Within HSE06-D3(BJ)//r²SCAN+rVV10, the reaction H2 → H* + H* (dissociative adsorption) on bare a-InGaZnO$_4$ (A$_{cell}$ = 1.16 nm²) (remark: not checked against measurements; one patch of a glass that a learned potential made) is found to have a pre-reaction adsorption energy (negative = energetically favorable) of -0.22 eV and a reaction energy (from the separated reactants to the product, at the best site found) of -1.14 eV. An O atom (bonded to 1 Ga and 3 Zn; to 1 Ga and 2 Zn without the defect; 3.45 Å from the defect) at interstitial H (charge -1; as a hydroxyl; nearest metals In at 2.4 Å, Zn at 2.5 Å, In at 2.6 Å, Zn at 2.6 Å and Ga at 3.5 Å) in amorphous multicomponent oxide with In, Ga and Zn cations in a mole ratio of 1:1:4 was studied in r2SCAN meta-GGA (remark: not checked against measurements; a learned potential made the glass; it may ionize in a larger cell; metals trap two of the electrons, and in HSE06 such forms are almost never as stable as charge +1; without the cell's charged background, about 0.2 eV higher per unit of positive charge; with the core hole its sign may differ), where its initial-state O 1s core-level shift (CLS) from the mean O binding energy in the defect-free film equals -0.11 eV and its O 1s BE shift (initial state only, same atom, defective minus pristine) equals 0.00 eV. the aqueous cleavage of the Si-O bond of Si(OSiH3)2Cl-OSiH3 (a cluster model of SiO2) by F⁻ (3 further explicit waters, etchant at 1 mol/L, associative path) was studied in B3LYP-D4/C-PCM (remark: this method missed its lab check; a lower path may exist), where its free energy rise between the two structures that determine the ωB97M-V barrier (25 °C) equals 79.0 kJ mol⁻¹. an adlayer of acac on Al-terminated RuAl(100) (1.61 nm² cell, acac: acetylacetonate) was studied in rev-vdW-DF2 (remark: not checked against measurements; a forced packing, past saturation), where its Ē_f per adsorbate (θ = 5.6 nm⁻², zero of energy: CH$_4$(g), H$_2$O(g), H$_2$(g)) equals 4.49 eV. Within LAK, skutterudite NiP$_3$ (cell and coordinates from the r²SCAN meta-GGA) is found to have a resistivity–mean free path product, constant-λ approximation of 21.9 ×10⁻¹⁶ Ω m². Within r2SCAN meta-GGA, a Ga atom (neighbours O at 1.81, 1.84, 1.84 and 1.85 Å; nearest metal Ga at 2.97 Å; 3.82 Å from the defect) at an O vacancy (charge +1; the missing O was bonded to 2 Ga and 1 Zn; nearest metals Ga at 1.8 Å, Ga at 1.9 Å, Zn at 2.6 Å, Ga at 3.5 Å and Ga at 3.8 Å) in amorphous Ga-Zn-O with Ga:Zn = 1:1 (remark: a learned potential made the glass; this form is never the stable one in HSE06) is found to have an integrated s spin density within the atom's PAW sphere of -0.001 electrons, a l = 1 projected spin population in the atom's PAW augmentation sphere of -0.002 electrons and a d-projected spin population within the atomic PAW sphere of 0.002 electrons. the gas-phase dissociation BMe(OtBu)⁺ → BMe + OtBu⁺ (rearranged) was studied in ωB97M-V//ωB97X-D3(BJ) (remark: not checked against measurements), where its dissociation energy at 0 K equals 5.33 eV. Within r²SCAN+rVV10//rev-vdW-DF2, SiCl$_3$I(ads) → SiCl$_2$I(ads) + Cl(ads) on NiSi(111) with mixed Ni/Si termination (remark: not checked against measurements) is found to have a ΔE of reaction with adsorbates at infinite separation of -1.77 eV. Within ωB97M-V//ωB97X-D3(BJ), gaseous Zr(OMe)4(CO) (name: carbonyltetramethoxozirconium) is found to have an energy of the relaxed cation relative to the cation at the neutral geometry of -0.95 eV. Within rev-vdW-DF2, SiF$_2$I$_2$* on the Si-terminated hexagonal MoSi$_2$(10$\bar{1}$1) surface is found to have a length of the F–Si bond in the adsorbed state of 1.59 Å and a longest silicon-iodine bond length in the adsorbate of 2.43 Å. the reaction Ru(C6H6)(chd)* → Ru(C6H6)* + chd* on Ru(0001) precovered with 5.0 O per nm² (1.59 nm² cell, chd: 1,3-cyclohexadiene) was studied in r²SCAN+rVV10//rev-vdW-DF2 (remark: the same calculation in rev-vdW-DF2 missed its lab check on clean surfaces' barriers; the path may rise further; only an estimate, as no saddle converged), where its forward activation barrier from the adsorbed reactant equals 1.23 eV. Within HSE06 (partly with r²SCAN force constants) + T-matrix and Boltzmann transport, a Na$_{Si}$ center in 4H-CSi (4H, Si(k) site, neutral charge state, 3 unpaired electrons, defect concentration 1×10²⁰ cm⁻³) (remark: the same calculation in r2SCAN missed its lab check; leaves out scattering by the defect's spin or reorientation; the change in the bonds probably reaches beyond the atoms calculated; from a small supercell, whose images affect the defect strongly) is found to have a defect contribution to the mean phonon scattering rate at 2 THz of 0.78 ns⁻¹, a defect contribution to the mean phonon scattering rate at 3 THz of 5.2 ns⁻¹, a defect contribution to the mean phonon scattering rate at 4 THz of 35 ns⁻¹, a defect contribution to the mean phonon scattering rate at 6 THz of 190 ns⁻¹, a defect contribution to the mean phonon scattering rate at 8 THz of 120 ns⁻¹ and a defect contribution to the mean phonon scattering rate at 12 THz of 110 ns⁻¹. The reaction N-H* + MoO2Cl2 → N-MoO2Cl* + HCl at a full inhibitor layer of 1,2-ethanedithiol (bound by ethanedithiol + NH2* → C2H5S2* + NH3; 3.4 per nm²), less one molecule per cell, on non-crystalline Si$_3$N$_4$ with 4.3 surface NH$_2$ and 4.3 surface NH per square nanometer (1.16 nm² supercell, gas pressure 10 Pa) was studied in transition-state theory on optB88-vdW//r²SCAN+rVV10 (remark: not checked against measurements; an unconfirmed saddle; its edge-sharing tetrahedra may be unusually reactive; one patch of a glass that a learned potential made; the reference layer relaxed to a lower form; the slab has a lower form; with estimated vibrations), where its log10 of net reaction events per site per second at 250 °C, disregarding competing reactions equals -2.7, its log10 of net reaction events per site per second at 400 °C, disregarding competing reactions equals -2.5 and its log10 of net reaction events per site per second at 550 °C, disregarding competing reactions equals -2.3. An In atom (bonded to 6 O; 3.64 Å from the defect) at an O vacancy (charge +2; the missing O was bonded to 3 In and 1 Ga; nearest metals Ga at 1.9 Å, In at 2.3 Å, In at 2.5 Å, In at 2.5 Å and In at 3.4 Å) in amorphous In-Ga-O with In:Ga = 3:1 was studied in LAK on r²SCAN geometries (remark: such values missed their lab check, which had only other elements; a learned potential made the glass; includes a lasting rearrangement of the glass), where its nuclear quadrupole interaction constant C_Q(¹¹⁵In) equals 66 MHz. Within r²SCAN + Boltzmann transport with a constant mean free path, Bi$_5$La$_3$Mg [#193] (cell and coordinates from the r²SCAN meta-GGA) (remark: this method missed its lab check; without dispersion, so weakly bound layers or chains may lie too far apart; a component's sign depends on the scattering that is assumed; the bands' parts of the mean Hall coefficient nearly cancel, so unequal scattering could change even its sign) is found to have a low-field ordinary Hall constant at 295 K for a field applied along the a direction (positive if hole-like) of -2.63 ×10⁻¹⁰ m³/C, a low-field ordinary Hall coefficient R$_H$ at 295 K for B ∥ c of 15.1 ×10⁻¹⁰ m³/C and a directionally averaged low-field Hall coefficient R$_0$ at T = 295 K of 3.27 ×10⁻¹⁰ m³/C. Within r2SCAN meta-GGA, an O atom (bonded to 4 Zn; 3.43 Å from the defect) (the higher in shift of 2 such) at an O vacancy (charge +2; the missing O was bonded to 4 Zn; nearest metals Zn at 1.9 Å, Zn at 2.0 Å, Zn at 2.1 Å, Zn at 2.5 Å and Zn at 2.9 Å) in amorphous In-Zn-O with In:Zn = 1:5 (remark: not checked against measurements; a learned potential made the glass; without the cell's charged background, about 0.2 eV higher per unit of positive charge; with the core hole its sign may differ) is found to have an initial-state O 1s core-level shift (CLS) from the mean O binding energy in the defect-free film of 0.43 eV and an O 1s BE shift (initial state only, same atom, defective minus pristine) of 0.18 eV. Within r2SCAN meta-GGA, the (N$_{O}$–C$_{O}$) defect complex in beta-Ga$_2$O$_3$ (charge +3, at a 3-fold site of O, C1 symmetry, atom: the defect's N, with 1 C and 2 Ga as neighbours) (remark: the structure may be metastable in r2SCAN) is found to have an on-site force constant along the stiffest axis (all other atoms fixed) of 58.3 eV/Å², a self-force constant along the middle principal axis with the rest of the lattice frozen of 21.1 eV/Å² and a lowest eigenvalue of the single-atom Hessian (all other atoms frozen) of 8.26 eV/Å². A surface W atom (bonded to 10 W, and to Sn of the adsorbate; level with the adsorbate-free surface's top heavy atom) beside reacted Sn(NMe2)4 (split into C4H12N2Sn (on W) and 2 × C2H6N (on W)) on clean W(110) (adsorbed at a surface density of 0.88 × 10¹⁴ per cm²) was studied in RPBE ΔSCF on r²SCAN+rVV10 geometries (remark: its lab check passed, but had no case like this; other products may be lower), where its W 4f7/2 BE (vs. E$_F$, one-point calibration to experiment) equals 31.05 eV and its ΔE$_B$(W 4f7/2) relative to the substrate line equals -0.34 eV. the gas-phase dissociative electron attachment e⁻ + SiH2(OtBu) → SiH(OtBu) + H⁻ was studied in CCSD(T)//ωB97X-D3(BJ) (remark: not checked against measurements), where its thermochemical threshold at 0 K equals 1.58 eV. Within PBEsol ΔSCF on r²SCAN+rVV10 geometries, an N atom (in C2H6N; bonded to 2 C, and to Al of the surface) of the adsorbed product of the step SiMe3(NMe2) → SiMe3* + NMe2* on clean AlN(10$\bar{1}$0) (adsorbed at a surface density of 1.08 × 10¹⁴ per cm²) (remark: not checked against measurements; the product may have lower forms) is found to have a N 1s core-level shift relative to N bonded to 2 C and one Si in gas-phase SiMe3(NMe2) of -1.52 eV. Within r²SCAN-D4//ωB97X-D3(BJ), dissociative ionization of gaseous SnH$_2$(OH)$_2$ by electron impact to give SnH$_2$(OH) + OH⁺ + 2 e⁻ (remark: not checked against measurements) is found to have a thermochemical threshold at 0 K of 16.78 eV. Within optB88-vdW//rev-vdW-DF2, SiH* → H* + Si* on Si-precovered Mo(110) (14.3 Si atoms/nm²) (slab cell with a surface area of 1.12 nm²) (remark: the same calculation in rev-vdW-DF2 missed its lab check on clean surfaces' barriers; the surface itself rearranges) is found to have a forward activation barrier from the adsorbed reactant of 0.26 eV and a difference in gas-referenced transition-state energy between the covered and clean surfaces (covered − clean) of 1.32 eV. gaseous GaMe(OEt) (name: ethoxo(methyl)gallium) was studied in ωB97M-V//ωB97X-D3(BJ) (remark: not checked against measurements), where its first vertical ionization energy equals 7.55 eV, its adiabatic ionization energy (AIE) equals 6.40 eV, its EA_vert equals 1.03 eV, its AEA equals 1.50 eV and its anion VDE equals 1.77 eV. Within r²SCAN+rVV10, a slab model of the monoclinic Hf$_{0.5}$Zr$_{0.5}$O$_2$ (001) surface (P21/c, free-standing, 6 cation layers) (ordered in alternate Hf and Zr planes, both in-plane lattice constants strained by -1.5%, zero adsorbate coverage) (remark: not checked against measurements) is found to have an average bond length of 2-fold coordinated O at the surface with the lower vacuum level of 2.02 Å, an average Bader charge of O bonded to 2 cations at the surface with the lower vacuum level of -1.27 e, an average bond length of 3-fold coordinated O at the surface with the lower vacuum level of 2.06 Å, an average Bader charge of O bonded to 3 cations at the surface with the lower vacuum level of -1.28 e, an average bond length of 4-fold coordinated O at the surface with the lower vacuum level of 2.23 Å and an average Bader charge of O bonded to 4 cations at the surface with the lower vacuum level of -1.36 e. NH$_2$NH on F-precovered Rh(111) (9.9 F/nm²) (slab cell with a surface area of 1.01 nm²) was studied in optB88-vdW//rev-vdW-DF2 (remark: the same calculation in rev-vdW-DF2 missed its lab check on clean surfaces), where its formation energy with NH$_3$(g) and H$_2$(g) as reference states equals -0.34 eV and its ΔΔE_ads vs. clean surface (positive = weaker binding) equals -0.81 eV. Within r²SCAN on r²SCAN+rVV10 geometries, an O atom (bonded to H and C, and to Al of the surface) of intact adsorbed iPrOH on bare α-Al2O3(0001) (coverage 0.73 per nm²) is found to have a Q$_{Bader}$ of O (ground state) of -1.27 e, a Q$_{Bader}$ of O (final state, incl. core-hole charge) of -0.81 e and a Bader electrons gained by the adsorbate upon core-hole creation (overestimates the charge transfer) of 0.12. Within transition-state theory on r²SCAN+rVV10, the reaction [C2H3O2]* + Ru(tmm)(CO)3 → [C2H3O2]Ru(tmm)(CO)2* + CO (Ru(tmm)(CO)3 = tricarbonyl(trimethylenemethane)ruthenium) at a full inhibitor layer of acetic acid (bound by AcOH + OH* → C2H3O2* + H2O; 3.4 per nm²) on OH-terminated amorphous SiO$_2$ (4.1 OH nm⁻²) (1.45 nm² supercell, gas pressure 10 Pa) (remark: not checked against measurements; an unconfirmed saddle; one patch of a glass that a learned potential made; the slab has a lower form; with estimated vibrations) is found to have an Arrhenius activation energy of the reaction from the adsorbed state at 250 °C of 1.80 eV, a log10 of the prefactor of the reaction from the adsorbed state in s⁻¹ at 250 °C of 11.9, a log10[k(250 °C)/s⁻¹] for the adsorbed precursor state reacting of -5.4, a log10 of the rate constant of the reverse reaction in s⁻¹ at 250 °C of 7.9 and a lg of the reactive collision probability at the surface at 250 °C of -18.2. an O$_2$ molecule at an interstitial site in amorphous InGaZnO with an In:Ga:Zn ratio of 2:3:1 (void-adjacent site where it sits as triplet O$_2$ in charge state 0, neither O bonded to a metal, E$_F$ at the CBM, relative to O$_2$ gas) was studied in HISS (remark: a learned potential made the glass; not checked against measurements, and a related check on crystals missed; without dispersion; one site in one model; includes a lasting rearrangement of the glass), where its defect formation energy E^f[X^q] for q = -2 equals -1.38 eV. Within ωB97M-V//ωB97X-D3(BJ), the gas-phase dissociation GeCl2(OMe)⁻ → GeCl(OMe)⁻ + Cl (remark: not checked against measurements) is found to have a dissociation energy at 0 K of 4.59 eV. the Al interstitial migrating along the Σ3 (111)[1$\bar{1}$0] symmetric tilt boundary of a bicrystal of CsCl-type NiAl was studied in r2SCAN meta-GGA (remark: not checked against measurements; the defect's lowest form includes an antisite, and might come apart), where its [1$\bar{1}$0] migration barrier equals 1.48 eV, its [11$\bar{2}$] migration barrier equals 1.48 eV, its lowest activation energy for migration along the boundary minus that in the bulk equals 1.11 eV and its migration barrier in the easiest direction minus the bulk's, plus the segregation energy equals -3.11 eV. single gold atom on free-standing graphene with a C monovacancy under a 2% biaxial tensile strain (as adsorbed, periodic sheet model with 71 atoms) was studied in r²SCAN+rVV10, where its WF, atom side equals 4.21 eV. Within HSE06 on r²SCAN+rVV10 geometries, zb-Al$_{0.75}$Sc$_{0.25}$N:In with In on 12.5% of cation sites (fully relaxed, single Al$_{30}$Sc$_{12}$In$_6$N$_{48}$ SQS) (remark: not checked against measurements) is found to have an energy above the wurtzite phase of 89.0 meV per formula unit.